r2SCAN with spin–orbit coupling gives BiGaIn2S6 (P21/m, No. 11) a spin splitting ΔEVB of 0.00 meV, a spin-splitting parameter α of the valence band of 0.00 eV Å, a conduction-band spin splitting Δc of 0.00 meV and a conduction-band spin-splitting constant α of 0.00 eV Å. r2SCAN gives ScZr2Rh3 (P4/mmm) a colour parameter L* of 71, a colour parameter a* of 8, a b* of 9 and a CIELAB chroma C* of 12. r2SCAN+rVV10 shifted to the HSE06 gap predicts that C17H18N2S2 (P-1, No. 2) has a photon energy hν at the 1 per micron onset of direct absorption of 4.22 eV, a calculated absorption onset relative to the band gap of 0.06 eV, a photon energy hν at the 10 per micron onset of direct absorption of 4.32 eV, an optical absorption coefficient for vertical transitions at a wavelength of 589 nm of 0.00 per μm and an ideal solar cell efficiency for a 0.5 μm thick absorber with direct absorption only of 0.0 %. r2SCAN predicts that Nb2Pt5Rh5 (C2/m, No. 12) has a PDOS(EF) of niobium 4d orbitals per eV per atom of Nb of 0.40, a PDOS(EF) of rhodium 4d orbitals per eV per atom of Rh of 1.14 and a PDOS(EF) of platinum 5d orbitals per eV per atom of Pt of 0.59. r2SCAN gives Nb2V5W4 (P-1, No. 2) a compression modulus of 229 GPa. r2SCAN predicts that GdO6PaRa2 (Fm-3m, No. 225) has a Pa 5f orbital occupancy per atom of 1.6, a centroid of the occupied Pa 5f PDOS (E_VBM = 0) of -1.70 eV, an O 2p orbital occupancy per atom of 4.9 and a centroid of the occupied O 2p PDOS (E_VBM = 0) of -1.84 eV. r2SCAN+rVV10 predicts that KAt (Fm-3m) has a nearest-neighbour K–At distance of 3.59 Å. HSE06 gives C10H10Br2CdN2 (Pnnm, No. 58) a calculated direct gap Eg^dir of 4.41 eV and a calculated Eg (with SOC) of 3.96 eV. r2SCAN predicts that BiGaO6Sr2 (P21/c, No. 14) has a splitting of the top two valence bands of 0.00 eV. r2SCAN+rVV10 gives C15H15NO6S (P-1) an electron DOS effective mass of 6.2 m_e, a Nc at 300 K of 3.9e+20 cm^-3, a spacing of the two lowest CBs of 0.13 eV, a hole effective mass mp* of 5.5 m_e, an effective hole mass for density of states calculations of 6.3 m_e and a valence-band effective DOS at 300 K of 3.9e+20 cm^-3. r2SCAN predicts that CrHfKS4 (Pm, No. 6) has an electron DOS effective mass of 3.2 m_e, a Nc at 300 K of 1.4e+20 cm^-3, an energy separation to the next conduction band of the same spin of 0.06 eV, a hole effective mass mp* of 0.87 m_e, an effective hole mass for density of states calculations of 2.0 m_e and a valence-band effective DOS at 300 K of 7.3e+19 cm^-3. r2SCAN+rVV10 predicts that CeNa2ScSe4 (P2/m, No. 10) has a Ce 5d orbital occupancy per atom of 1.8, a Ce 4f orbital occupancy per atom of 1.2, a centroid of the occupied Ce 4f PDOS (E_VBM = 0) of -0.32 eV, a Sc 3d orbital occupancy per atom of 1.5, a Se 4p orbital occupancy per atom of 4.8 and a centroid of the occupied Se 4p PDOS (E_VBM = 0) of -3.14 eV.